Computed values

At the r²SCAN+rVV10 shifted to the HSE06 gap level, triclinic C10H9BrO2 (P-1) shows a V-number of 6.2.